Computed values

Formula  Symmetry  Method  Electrons per atom (filled shells, Ag 4d)  Band centre from the valence band top (filled shells, Ag 4d) [eV]  Electrons per atom (filled shells, Ni 3d)  Band centre from the valence band top (filled shells, Ni 3d) [eV]  Electrons per atom (filled shells, F 2p)  Band centre from the valence band top (filled shells, F 2p) [eV]
AgNiF3  R-3c  r2SCAN+U  10  -0.40  8.1  -2.33  5.7  -3.76